LaIr2PdAl4 (space group R-3m); HISS; D(E) averaged from about 0.2 eV below to about 0.2 eV above E_F 0.296 states/eV per atom
(10-10) Co2Pd surface (space group P-62m), slab thickness = 15.5 Å; HSE06 (remark: doubtful: the cells may be in different spin or electronic states, so their differences needn't come from the stated change); D(E) averaged from about 0.2 eV below to about 0.2 eV above E_F 0.246 states/eV per atom; spin polarization near the Fermi level -16.03 %; highest spin moment of any atom 2.284 μB
(11-20) Ta2WN3 surface (space group P-6m2), slab thickness = 5.8 Å; r2SCAN+SOC; D(E) averaged from about 0.2 eV below to about 0.2 eV above E_F 0.551 states/eV per atom
LuZnSn2 (space group P4/nmm), (100) surface, 6.4 Å film; HSE06; D(E) averaged from about 0.2 eV below to about 0.2 eV above E_F 0.456 states/eV per atom
IrCu3 (space group P63/mmc); r2SCAN+D3(BJ); D(E) averaged from about 0.2 eV below to about 0.2 eV above E_F 0.874 states/eV per atom
(100) MnPtCu2 surface (space group I4/mmm), slab thickness = 7.4 Å; HSE06; D(E) averaged from about 0.2 eV below to about 0.2 eV above E_F 0.236 states/eV per atom; spin polarization near the Fermi level -2.59 %; highest spin moment of any atom 4.512 μB
(100) CaScTiPt2 surface (space group I-4m2), slab thickness = 6.6 Å; PBEsol; D(E) averaged from about 0.2 eV below to about 0.2 eV above E_F 1.095 states/eV per atom
FeNb2S6 (space group C2/m), two-dimensional structure, thickness of 2 layers; SOGGA; D(E) averaged from about 0.2 eV below to about 0.2 eV above E_F 0.373 states/eV per atom; spin polarization near the Fermi level -56.18 %; highest spin moment of any atom 2.217 μB